DFT results

Within PBEsol, B-substituted wurtzite GaN (25% cation-site substitution) (zero stress, one Ga36B12N48 SQS supercell, coherent switching path through the planar layered-hexagonal structure) is found to have a Ps along c (ΔP/2) of 144.8 μC cm⁻². cation-deficient wurtzite GaN with 2.08% of cation sites vacant to compensate O on 6.25% of anion sites (mechanically free, Ga47N45O3 cell, homogeneous polarity inversion along the layered hexagonal pathway) was studied in PBEsol, where its Ps along c (ΔP/2) equals 129.5 μC cm⁻². Within r²SCAN, Zn0.67Mg0.33O (wurtzite), Y content 8.33% of cation sites, compensating cation vacancies 4.17% of cation sites (zero stress, one Zn26Mg16Y4O48 SQS supercell, coherent switching path through the planar layered-hexagonal structure) (remark: includes an atom's hop to another site) is found to have a Ps along c (ΔP/2) of 78.2 μC cm⁻². polar orthorhombic ZrO2 (space group Pca2_1) with compensating V_O on 1.56% of O sites and Y on 6.25% of cation sites, the dopants filling adjacent cation planes normal to the b axis in turn (stress-free Zr30Y2O63 supercell, uniform ferroelectric switching through the tetragonal phase) was studied in LDA, where its Ps along c (ΔP/2) equals 50.2 μC cm⁻². Within LDA, wurtzite ZnO with Mg on 50% of the cation sites, with the dopants filling adjacent basal planes in turn (stress-free, Zn24Mg24O48 cell, uniform polarization reversal through the layered hexagonal structure) is found to have a Ps along c (ΔP/2) of 81.6 μC cm⁻². B-substituted wurtzite Ga0.75Sc0.25N (16.7% cation-site substitution) (zero stress, one Ga28Sc12B8N48 SQS supercell, coherent switching path through the planar layered-hexagonal structure) was studied in PBEsol, where its Ps along c (ΔP/2) equals 123.6 μC cm⁻². Sc-substituted wurtzite AlN (41.7% cation-site substitution) ((0001)-oriented film at -3% epitaxial strain, biaxial, one Al28Sc20N48 special quasirandom structure, uniform switching through the hexagonal layered (h-BN-type) phase) was studied in r2SCAN+rVV10, where its Ps along c (ΔP/2) equals 123.4 μC cm⁻², its mean anion displacement relative to the cations equals 1.217 Å and its path-averaged Z* per anion equals -2.92 e. B-substituted wurtzite AlN (4.17% cation-site substitution) ((0001)-oriented film at 0% epitaxial strain, biaxial, one Al46B2N48 special quasirandom structure, uniform switching through the hexagonal layered (h-BN-type) phase) was studied in PBEsol, where its Ps along c (ΔP/2) equals 135.9 μC cm⁻². Within LDA, Y-substituted wurtzite GaN (8.33% cation-site substitution) ((0001)-oriented film at +1% epitaxial strain, biaxial, one Ga44Y4N48 special quasirandom structure, uniform switching through the hexagonal layered (h-BN-type) phase) is found to have a Ps along c (ΔP/2) of 125.1 μC cm⁻². Within r²SCAN, polar orthorhombic (Pca21) Hf0.5Zr0.5O2 (mechanically free, single SQS configuration Hf16Zr16O64, uniform polarization flip, spacer layers turn polar and polar layers turn into spacers) (remark: not checked against measurements) is found to have a Ps along c (ΔP/2) of 52.0 μC cm⁻². Sc-substituted wurtzite GaN (41.7% cation-site substitution) ((0001)-oriented film at -1% epitaxial strain, biaxial, one Ga28Sc20N48 special quasirandom structure, uniform switching through the hexagonal layered (h-BN-type) phase) was studied in r2SCAN+rVV10, where its Ps along c (ΔP/2) equals 117.1 μC cm⁻², its mean anion displacement relative to the cations equals 1.211 Å and its path-averaged Z* per anion equals -2.99 e. layer-ordered wurtzite GaN with Sc on 25% of cation sites, all in every second (0001) cation layer (mechanically free, Ga36Sc12N48 cell, homogeneous polarity inversion along the layered hexagonal pathway) was studied in LDA, where its Ps along c (ΔP/2) equals 124.3 μC cm⁻².